Computed values

| compound | symmetry | theory | remark | enthalpy of formation [eV/atom] |
|---|---|---|---|---|
| Ag$_2$C$_2$N$_2$SeS | Pm, monoclinic | RPA@r2SCAN | doubtful: it includes the strain energy of another functional's geometry | 0.31 |